Computed values

DFT-HSE06 gives Ir on C's site in C [Fd-3m] (charge 0, spin 1/2, about C3v symmetry, nucleus: C with 3 C at 1.50 Å and 1 Ir at 1.84 Å, 1.84 Å from the atom with the most spin) an isotropic ¹³C hyperfine coupling constant of 48.0 MHz, an anisotropic ¹³C HFC A_aniso (A∥ = A_iso + 2A_aniso) of 34.0 MHz, a Voronoi spin population of the atom of 0.267 electrons, a s-projected spin magnetization within the atom's PAW sphere of 0.012 electrons and an integrated p spin density inside the atomic PAW sphere of 0.174 electrons.

DD-PBE0 on HSE06 geometries gives Zn_Si in 4H-silicon carbide [P63mc] (4H polytype, charge -1, spin 1/2, on the hexagonal site of Si, about Cs symmetry, nucleus: C with 4 Si at 1.88 to 1.90 Å, 6.32 Å from the atom with the most spin, mean of 2 alike) an isotropic ¹³C hyperfine coupling constant of 3.66 MHz, an anisotropic ¹³C HFC A_aniso (A∥ = A_iso + 2A_aniso) of 2.87 MHz and a Voronoi spin population of the atom of 0.024 electrons.